Simulation summary

Ca2RuH6 (Fm-3m, cubic), (111)-oriented surface, 16.4 Å thick film by PBEsol → CBM depth below vacuum 1.64 eV
YGaGe (P3m1, trigonal), neutral Ga on the Ge site (Ga_Ge), supercell of 24 atoms by optB88-vdW → electronic density of states near the Fermi level (within about 0.4 eV) 0.211 states/eV per atom
Co4PtNi2 (R3m, rhombohedral), (11-20)-oriented surface, 5.1 Å thick film by MACE-MPA-0 (machine-learned potential) → surface energy 2.23 J m⁻²
ScIrGa (Pnma, orthorhombic), (100)-oriented surface, 12.6 Å thick film by optB86b-vdW → electronic density of states near the Fermi level (within about 0.2 eV) 0.648 states/eV per atom